Calculated properties

Q: What does rev-vdW-DF2 give for the band of the Si-O stretch of OH bonded to Si (mixed with the motion of the slab's own bonds; the lower in wavenumber of 2 such; one mode per cell) at the reacting site before the step O-H* + O-SiH3* → (O)2SiH2* + H2 (earlier: SiH3(NiPr2) binds at O-H and loses NiPr2 as HNiPr2) on amorphous SiO2 with 4.1 OH per nm² (1.5 nm² cell) (remark: such values missed their lab check in r2SCAN+rVV10; one small patch, and a learned potential made the glass)?
A: The harmonic wavenumber is 904 cm-1.

Q: What does DFT (r2SCAN) give for a Ga atom (bonded to 4 O at 1.80 to 1.94 Å) in low-density amorphous InGaZnO4 (4.75 g/cm³) (non-defective cell, melt-quench realization 2) (remark: such values missed their lab check; a learned potential made the glass)?
A: The quadrupole coupling C_Q of ⁷¹Ga is -19.3 MHz and the field-gradient asymmetry η is 0.74.

Q: What does one-shot HSE06 on r2SCAN+rVV10 orbitals and geometries give for an unsupported 5-cation-layer (111) slab cleaved from ferroelectric o-HfO2 (Pca21) (polar axis along c, 3 H2O adsorbed on each surface and 1 H⁺ transferred from the positive to the negative surface per 45 Å² cell) (remark: not checked against measurements; sensitive to the arrangement of H)?
A: The change in ionisation energy from the bare film (from the bulk band edge, mean of both faces) is -0.83 eV.

Task: estimate the detailed balance with unit sticking on rev-vdW-DF2 result for CHCCHCCCHCHO on Ru(10-11) (remark: this method missed its lab check on binding energies).
Answer: log10 of the desorption rate constant in s⁻¹ (200 °C) -59.9, log10 of the desorption rate constant in s⁻¹ (300 °C) -45.7 and log10 of the desorption rate constant in s⁻¹ (400 °C) -35.7